1. aqueous cleavage of the Si-N bond of Si(OSi(OH)3)(OH)2-NHSiH3 (a cluster model of nitride with silica on it) by HF, with 3 extra explicit water molecules and 1 M etchant, via an associative route: PBE0-D3(BJ)/SMD//B3LYP-D4 (remark: this method missed its lab check) G(reactant complex) − G(separated reactants) at 25 °C 13.9 kJ mol⁻¹, ΔG of TS1 for Si-F bond formation at 25 °C with respect to the separate reactants 38.2 kJ mol⁻¹, Gibbs free energy of the intermediate (adduct) relative to the separated reactants at 25 °C -12.5 kJ mol⁻¹, ΔG‡(TS2) with respect to the separated reactants for Si–N bond scission at 25 °C -1.2 kJ mol⁻¹, Gibbs free energy change from the separated reactants to the product complex at 25 °C -41.0 kJ mol⁻¹
2. aqueous cleavage of the Al-O bond of [Al(H2O)5-OH2]³⁺ by water, aqua ligand exchange, in pure water, 3 extra water molecules treated explicitly: ωB97M-V/SMD//B3LYP-D4 (remark: this method missed its lab check; continuum solvation is poor at so high a charge) G(reactant complex) − G(separated reactants) at 25 °C -33.0 kJ mol⁻¹, Gibbs energy of activation Δ‡G from separated reactants (aluminum–oxygen bond cleavage, T = 25 °C) 25.8 kJ mol⁻¹, Gibbs free energy change from the separated reactants to the product complex at 25 °C -29.9 kJ mol⁻¹
3. aqueous cleavage of the Si-Si bond of Si(OSiH3)(SiH3)2-SiH3 (a cluster model of silicon under its native oxide) by HF, with 3 extra explicit water molecules and 1 M etchant, via an associative route: r2SCAN-D4/SMD//B3LYP-D4 (remark: this method missed its lab check) G(reactant complex) − G(separated reactants) at 25 °C 29.3 kJ mol⁻¹, first transition-state Gibbs energy referenced to infinitely separated reactants (silicon–fluorine bond formation and 2 hydrogen transfers, 25 °C) 66.0 kJ mol⁻¹, Gibbs free energy of the intermediate (adduct) relative to the separated reactants at 25 °C 60.4 kJ mol⁻¹, TS2 free energy relative to the sum of the isolated reactants (Si-Si breaking, transfer of 2 H, T = 25 °C) 96.5 kJ mol⁻¹, Gibbs free energy change from the separated reactants to the product complex at 25 °C -57.4 kJ mol⁻¹
4. Si–H bond-breaking reaction of SiGeSn with HF in aqueous media (cluster model: Si(SiH3)(SnH3)(OH)–H), with 3 extra explicit water molecules and 1 M etchant, via an associative route: r2SCAN-D4/SMD//B3LYP-D4 (remark: this method missed its lab check) G(reactant complex) − G(separated reactants) at 25 °C 15.0 kJ mol⁻¹, first transition-state Gibbs energy referenced to infinitely separated reactants (silicon–fluorine bond formation and 2 hydrogen transfers, 25 °C) 52.3 kJ mol⁻¹, Gibbs free energy of the intermediate (adduct) relative to the separated reactants at 25 °C 32.7 kJ mol⁻¹, free energy of the second transition state (Si–H bond breaking and hydrogen transfer) with respect to the isolated reactants at 25 °C 49.8 kJ mol⁻¹, Gibbs free energy change from the separated reactants to the product complex at 25 °C -71.5 kJ mol⁻¹
5. aqueous-phase attack of the NH2O⁻ ion that cleaves the Si–N bond of Si(NH2)3-NHSiH3 (a cluster representing silicon nitride), with 3 extra explicit water molecules and 1 M etchant, via an associative route: PBE0-D3(BJ)/SMD//B3LYP-D4 (remark: this method missed its lab check) G(reactant complex) − G(separated reactants) at 25 °C 11.4 kJ mol⁻¹, ΔG of TS1 for Si-O bond formation at 25 °C with respect to the separate reactants 48.5 kJ mol⁻¹, ΔG(INT1, adduct) at 25 °C relative to separated reactants 29.3 kJ mol⁻¹, ΔG of TS2 vs. separated reactants (H transfer, 25 °C) 56.4 kJ mol⁻¹, Gibbs energy ΔG of the 2nd intermediate (addition complex) relative to the infinitely separated reactants at 25 °C 61.2 kJ mol⁻¹, Gibbs free energy change from the separated reactants to the product complex at 25 °C 7.0 kJ mol⁻¹
6. splitting of the Si–N linkage of Si(NH2)2F-NHSiH3 (a molecular model of silicon nitride) by a pair of HF molecules in aqueous media, 3 additional explicit water molecules, 1 M preassociated etchant, associative pathway: ωB97M-V/C-PCM//B3LYP-D4 (remark: this method missed its lab check) G(reactant complex) − G(separated reactants) at 25 °C 5.1 kJ mol⁻¹, relative Gibbs energy of TS1 (Si-F bond forming and H transfer, 25 °C, separated reactants taken as zero) 13.4 kJ mol⁻¹, ΔG(INT1, adduct) at 25 °C relative to separated reactants -37.2 kJ mol⁻¹, ΔG of TS2 vs. separated reactants (H transfer, 25 °C) -24.9 kJ mol⁻¹, Gibbs energy ΔG of the 2nd intermediate (addition complex) relative to the infinitely separated reactants at 25 °C -52.3 kJ mol⁻¹, free energy of adduct intermediate IM3 with respect to the isolated reactants at 25 °C -106.5 kJ mol⁻¹
7. OH⁻-mediated In–O bond scission in the In2O3 model cluster InF2(H2O)-OIn(OH)2(H2O) in water, explicit solvation by 3 extra waters, 1 molar etchant, hydrolytic mechanism: ωB97M-V/C-PCM//B3LYP-D4 (remark: this method missed its lab check; includes the metal's uptake of water; the metal may hold too few waters; forms with a further bridge, which can be much lower, were left out) G(reactant complex) − G(separated reactants) at 25 °C -142.3 kJ mol⁻¹, Gibbs energy of activation Δ‡G from separated reactants (indium–oxygen bond cleavage, T = 25 °C) -96.7 kJ mol⁻¹, Gibbs free energy change from the separated reactants to the product complex at 25 °C -97.8 kJ mol⁻¹
8. cleavage of the Si–O bond by H2SO4 in water for the SiF3-OSiH3 cluster model of SiO2, 3 additional explicit water molecules, 1 M preassociated etchant, associative pathway: r2SCAN-D4/SMD//B3LYP-D4 (remark: this method missed its lab check) G(reactant complex) − G(separated reactants) at 25 °C 33.2 kJ mol⁻¹, ΔG(INT1, adduct) at 25 °C relative to separated reactants 39.3 kJ mol⁻¹, Gibbs energy ΔG of the 2nd intermediate (addition complex) relative to the infinitely separated reactants at 25 °C 58.2 kJ mol⁻¹, Gibbs energy ΔG of the Si–O bond-breaking transition state TS3 at 25 °C referenced to infinitely separated reactants 62.9 kJ mol⁻¹, Gibbs free energy change from the separated reactants to the product complex at 25 °C 51.4 kJ mol⁻¹
9. aqueous-phase Si–H hydrolysis by H2O in the Si(SiH3)2F-H cluster model of Si, 3 additional explicit water molecules, pure water, associative mechanism: DLPNO-CCSD(T)/CBS//B3LYP-D4 plus ωB97M-V/SMD solvation (remark: this method missed its lab check) G(reactant complex) − G(separated reactants) at 25 °C 22.3 kJ mol⁻¹, Gibbs free energy of the intermediate (adduct) relative to the separated reactants at 25 °C 85.9 kJ mol⁻¹, free energy of the second transition state (Si–H bond breaking and hydrogen transfer) with respect to the isolated reactants at 25 °C 89.3 kJ mol⁻¹, Gibbs free energy change from the separated reactants to the product complex at 25 °C -61.0 kJ mol⁻¹
10. acid hydrolysis of the Si–N bond in the silicon nitride cluster model Si(NHSiH3)2(OH)-NHSiH3 by H3O⁺ in aqueous solution, with 3 extra explicit water molecules and 1 M etchant, via an associative route: LC-ωPBE-D3(BJ)/SMD//B3LYP-D4 (remark: this method missed its lab check) G(reactant complex) − G(separated reactants) at 25 °C 21.4 kJ mol⁻¹, ΔG of TS1 for Si-O bond formation at 25 °C with respect to the separate reactants 53.3 kJ mol⁻¹, Gibbs free energy of the intermediate (adduct) relative to the separated reactants at 25 °C 38.2 kJ mol⁻¹, ΔG‡(TS2) with respect to the separated reactants for Si–N bond scission at 25 °C 43.1 kJ mol⁻¹, Gibbs free energy change from the separated reactants to the product complex at 25 °C -23.7 kJ mol⁻¹
11. aqueous cleavage of the Si-Si bond of Si(SiH3)(PH2)(OH)-SiH3 (a cluster model of silicon with phosphorus) by HF2⁻, with 3 extra explicit water molecules and 1 M etchant, via an associative route: ωB97M-V/SMD//B3LYP-D4 (remark: this method missed its lab check) G(reactant complex) − G(separated reactants) at 25 °C 20.2 kJ mol⁻¹, first transition-state Gibbs energy referenced to infinitely separated reactants (silicon–fluorine bond formation and 2 hydrogen transfers, 25 °C) 49.6 kJ mol⁻¹, Gibbs free energy of the intermediate (adduct) relative to the separated reactants at 25 °C 36.2 kJ mol⁻¹, TS2 free energy relative to the sum of the isolated reactants (Si-Si breaking, transfer of 3 H, T = 25 °C) 72.2 kJ mol⁻¹, Gibbs free energy change from the separated reactants to the product complex at 25 °C -101.7 kJ mol⁻¹
12. the aqueous oxidation of the Si-Si bond of Si(OH)3-SiH3 (a cluster model of silicon) by H2O2, 1 further explicit water, etchant at 1 mol/L, multistep oxidation: ωB97M-V/SMD//B3LYP-D4 (remark: this method missed its lab check) G(reactant complex) − G(separated reactants) at 25 °C 23.4 kJ mol⁻¹, first transition-state Gibbs energy referenced to infinitely separated reactants (silicon–oxygen bond formation and 2 hydrogen transfers, 25 °C) 107.7 kJ mol⁻¹, Gibbs free energy of the intermediate (adduct) relative to the separated reactants at 25 °C 54.2 kJ mol⁻¹, free energy of the second transition state (Si–O bond forming, Si–Si and O–O bonds breaking, hydrogen transfer) with respect to the isolated reactants at 25 °C 96.3 kJ mol⁻¹, Gibbs free energy change from the separated reactants to the product complex at 25 °C -532.9 kJ mol⁻¹
13. aqueous oxidation of the Si-H bond of SiH(SiH3)2-H (a cluster model of silicon) by H2O2 with NH3, 3 extra explicit H2O, preassociated etchant at 1 mol/L, multistep oxidation: ωB97M-V/C-PCM//B3LYP-D4 (remark: this method missed its lab check) G(reactant complex) − G(separated reactants) at 25 °C 37.7 kJ mol⁻¹, ΔG of TS1 for Si-O bond formation at 25 °C with respect to the separate reactants 64.5 kJ mol⁻¹, Gibbs free energy of the intermediate (adduct) relative to the separated reactants at 25 °C 58.9 kJ mol⁻¹, G(TS2) − G(separated reactants) at 25 °C (TS2: H–O formation, Si–H and O–O cleavage) 115.4 kJ mol⁻¹, Gibbs free energy change from the separated reactants to the product complex at 25 °C -375.5 kJ mol⁻¹
14. OH⁻-mediated In–N bond scission in the InN model cluster In(OH)2(H2O)-NHIn(OH)2(H2O) in water, explicit solvation by 3 extra waters, 1 molar etchant, hydrolytic mechanism: ωB97M-V/SMD//B3LYP-D4 (remark: this method missed its lab check; includes the metal's uptake of water; the metal may hold too few waters; forms with a further bridge, which can be much lower, were left out) G(reactant complex) − G(separated reactants) at 25 °C -47.9 kJ mol⁻¹, Gibbs energy of activation Δ‡G from separated reactants (indium–nitrogen bond cleavage, T = 25 °C) 8.7 kJ mol⁻¹, Gibbs free energy change from the separated reactants to the product complex at 25 °C -51.5 kJ mol⁻¹
15. aqueous cleavage of the Si-O bond of SiF2-O in the ring SiF2O(SiH2O)4 (a cluster model of SiO2) by H3PO4, with 3 extra explicit water molecules and 1 M etchant, via an associative route: ωB97M-V/C-PCM//B3LYP-D4 (remark: this method missed its lab check) G(reactant complex) − G(separated reactants) at 25 °C 27.4 kJ mol⁻¹, ΔG of TS1 for Si-O bond formation at 25 °C with respect to the separate reactants 29.2 kJ mol⁻¹, ΔG(INT1, adduct) at 25 °C relative to separated reactants 29.2 kJ mol⁻¹, Gibbs energy ΔG of the 2nd intermediate (addition complex) relative to the infinitely separated reactants at 25 °C 51.9 kJ mol⁻¹, Gibbs energy ΔG of the Si–O bond-breaking transition state TS3 at 25 °C referenced to infinitely separated reactants 55.5 kJ mol⁻¹, Gibbs free energy change from the separated reactants to the product complex at 25 °C 54.5 kJ mol⁻¹
16. Ge–Ge bond scission by OH⁻ in water for the germanium model cluster GeH2(GeH3)–GeH3, direct reaction in 1 M etchant without forming an adduct, 3 extra explicit solvent waters: r2SCAN-D4/SMD//B3LYP-D4 (remark: this method missed its lab check) G(reactant complex) − G(separated reactants) at 25 °C 33.0 kJ mol⁻¹, ΔG(separated reactants → intermediate) at 25 °C, with the bond cleaved and a new substituent on the central atom 87.0 kJ mol⁻¹, ΔG of TS2 vs. separated reactants (H transfer, 25 °C) 94.8 kJ mol⁻¹, Gibbs free energy change from the separated reactants to the product complex at 25 °C 36.2 kJ mol⁻¹